First-principles data

h-lithium manganese borate
functional: BEEF-vdW
remark: not the ground state
largest atomic spin magnetic moment: 4.495 Bohr magnetons

Cs2 Ni1 Rh2 S4 (110) surface (space group Fmmm), film thickness 5.1 Å
functional: r2SCAN
largest atomic spin magnetic moment: 0.811 Bohr magnetons

Hf2ZrVSe8 (space group P2/m)
functional: HSEsol
largest atomic spin magnetic moment: 1.726 Bohr magnetons

Cr1 I1 Te2 (space group C2/m), 2D slab, 2 monolayers
functional: r2SCAN+D3(BJ)
largest atomic spin magnetic moment: 3.295 Bohr magnetons

DyAgCu4 (space group F-43m)
functional: MS0
largest atomic spin magnetic moment: 4.523 Bohr magnetons

Ba1 F12 Rh2 (space group P-1), 2D slab, 2 monolayers
functional: HSE06+D3(BJ)
largest atomic spin magnetic moment: 1.138 Bohr magnetons

Mg1 O3 V1 (space group Cmcm)
functional: r2SCAN+rVV10
largest atomic spin magnetic moment: 0.788 Bohr magnetons

O3 Si1 V1 (space group C2/c)
functional: r2SCAN
remark: not the ground state
largest atomic spin magnetic moment: 2.434 Bohr magnetons